Within HSE06, the As_O defect in rhombohedral BaTiO3 (remark: a further charge may be stable; not checked against measurements) is found to have a highest thermodynamically stable charge state of 5 e and a lowest stable charge state of -1 e.
Within one-shot HSE06 on r2SCAN+rVV10 orbitals and geometries, a free-standing (100) film of 6 cation layers cut from monoclinic (P21/c) ZrO2 (with 1 × (O added as a peroxide) on each face per 28 Å² cell) (remark: not checked against measurements; the k-mesh can miss a band edge) is found to have an E_vac − E_CBM(bulk) averaged over both faces of 3.30 eV.